Task: estimate the MS1 result for LiSrZn in P4/nmm (on the lattice of SrMgZn).
Answer: density of states within about 0.2 eV of the Fermi level 0.775 states/eV per atom

Task: estimate the PBEsol result for Au₂MoPt₂ in P-3m1.
Answer: volume 15.8 Å³/atom

Task: estimate the HSE06 result for Mg₅O₆Zn in P4/mmm (+1% biaxial strain in the (001) plane).
Answer: theoretical band gap 4.69 eV

Task: estimate the LDA result for Nb2CrMn in Fm-3m (on the lattice of Nb2CrRu) (remark: doubtful).
Answer: mean Fermi velocity 3.950 10⁵ m/s